Computed values

ZnIrY (Cmcm), neutral Y-on-Zn antisite (Y_Zn), pure-element reservoirs, 36-atom supercell | PET-MAD-S 1.6 (machine-learned potential) | E_form: 0.49 eV
Sn3Ni2IrLa3 (P31m), neutral Sn monovacancy (V_Sn), pure-element reservoirs, 27-atom supercell | SevenNet-l3i5 (machine-learned potential) | E_form: 1.88 eV
InV4Nb (F-43m), neutral Nb monovacancy (v_Nb), pure-element reservoirs, 24-atom supercell | HSE06 (remark: doubtful: it includes the strain energy of another functional's geometry) | E_form: 3.41 eV
NiCo2ScC (P4/mmm), neutral Co-on-Ni antisite (Co_Ni), pure-element reservoirs, 30-atom supercell | optB88-vdW (remark: doubtful: it includes the strain energy of another functional's geometry) | E_form: -0.13 eV
Pd2SnTe3Se3 (Cm), neutral Pd-on-Se antisite (next to 3 Pd), 27-atom cell, from the pure elements | MACE-MPA-0 (machine-learned potential) | E_form: 0.09 eV
NbYAsO (P4/nmm), neutral Y-on-Nb antisite (Y_Nb), pure-element reservoirs, 32-atom supercell | AM05 (remark: doubtful: it includes the strain energy of another functional's geometry) | E_form: 0.47 eV
CuNa5O2Te (P4/mmm), neutral Cu interstitial (Cu_i), pure-element reservoirs, 36-atom supercell | r2SCAN+D4 | E_form: 2.45 eV
SnAg2RaSe4 (I222), neutral Ra monovacancy (V_Ra), pure-element reservoirs, 32-atom supercell | r2SCAN+SOC (remark: doubtful: it includes the strain energy of another functional's geometry) | E_form: 6.19 eV
Mo3TaSe4Te4 (P1), neutral Te-on-Se antisite (Te_Se) (site 2 of 4), pure-element reservoirs, 24-atom supercell | rVV10 (remark: doubtful: it relaxed to a cell whose proportions differ from the given one's by over 8%) | E_form: 0.76 eV
Ga2PtRh3 (P2/m), neutral Ga-on-Pt antisite (Ga_Pt), pure-element reservoirs, 24-atom supercell | MACE-MPA-0 (machine-learned potential) | E_form: -1.14 eV
Zn6Zr5Y (Immm), neutral Zn-on-Zr antisite (Zn_Zr) (site 2 of 3), pure-element reservoirs, 24-atom supercell | PBEsol | E_form: 0.88 eV
Sc8N5 (R-3m), neutral Sc monovacancy (V_Sc) (site 3 of 4), supercell of 52 atoms, under scandium-rich conditions | r2SCAN+rVV10 | E_form: 5.32 eV